Formula  Case  Functional  Remark  Result
hydrogen-terminated silicon (111) with one Si-H bond per top-layer atom  etch step (*Si)GeF3 + HF(g) → *SiH + GeF4(g) (HF breaking the last Ge-Si back bond), periodic slab with a lateral area of 1.15 nm²  r²SCAN+rVV10  its k-points omit Γ, so the gap may be too wide  slab valence band maximum (VBM) including surface states, relative to vacuum, before reaction -5.98 eV; slab LUMO energy vs. vacuum before the reaction step -4.55 eV; highest occupied energy level of the slab relative to vacuum after the reaction step and removal of any gaseous product -5.05 eV
amorphous Si3N4 with 4.3 NH2 and 4.3 NH per nm²  full inhibitor layer of phenol (bound by phenol → C6H5O* + H*, opening a bond of the surface), 1.16 nm² cell, 1.7 molecules per nm²  r²SCAN+rVV10  one patch of a glass that a learned potential made; sensitive to the site; the slab has a lower form  absolute energy of the slab's highest occupied level (vs. vacuum) -4.84 eV; energy of the slab's lowest empty electronic level with the vacuum level at zero -1.23 eV
(101) surface of α-cristobalite SiO2 with a single-silanol density of 4.9 nm⁻²  etch step (*O)SiF3 + CF4(g) → *OCF3 + SiF4(g) (CF4 breaking the last Si-O back bond; once the site has reacted with 2 HF), periodic slab with a lateral area of 1.63 nm²  r²SCAN+rVV10  -  highest occupied energy level of the slab relative to vacuum after the reaction step and removal of any gaseous product -8.10 eV; E_LUMO − E_vac of the slab (after the step, any gaseous product desorbed) -1.44 eV; Δμ_⊥ per cell (outward positive, post-step minus pre-step surface, any gas product gone) 0.15 e Å